Computed values

BEEF-vdW predicts that Cu replacing Rh in Sr3Rh4Bi4 (space group #121) (sublattice concentration 1/12) has a density of states within about 0.4 eV of the Fermi level of 0.748 states/eV per atom, a spin polarisation near the Fermi level of 1.58 %, a net spin moment of the cell of 1.908 μB and a largest spin moment on one atom of 0.169 μB.
r2SCAN predicts that a neutral Mg-on-In antisite in SrMg5In2 (space group Immm) (24-atom cell, from the pure elements) has a formation energy of 1.17 eV.
PBEsol predicts that the (001) surface plane of perovskite gadolinium chromite (film thickness 10.5 Å) (remark: not the ground state) has a surface energy of 1.57 J/m2.
r2SCAN predicts that the neutral N vacancy (site 1 of 4) in Y6ScAlN8 (space group #10) (32 atoms per supercell, pure elements as reference) has a formation energy of 3.20 eV.
As measured, undoped InN (zincblende, F-43m) has a band gap of 0.61 eV (direct). HSE03 predicts that Au replacing In in zinc-blende indium nitride (sublattice concentration 1/27) (remark: doubtful: the moment doesn't fit the electron count, so bands are partly filled on this k-mesh) has a calculated widest gap near the Fermi level of 0.227 eV, a calculated gap between filled and empty levels of 0.000 eV, a net spin moment of the cell of 2.25 μB and a largest spin moment on one atom of 0.514 μB.
PET-MAD-S 1.6 (machine-learned potential) predicts that the (010) surface of Ga2NP (space group Cm) (8.8 Å film) has a surface energy of 0.67 J/m2.
PBEsol predicts that CaZn4Al2 (space group I4/mmm) has a density of states within about 0.4 eV of the Fermi level of 0.391 states/eV per atom.
HSE06 gives B2CS (space group #122) a mean electron effective mass of 0.35 m_e.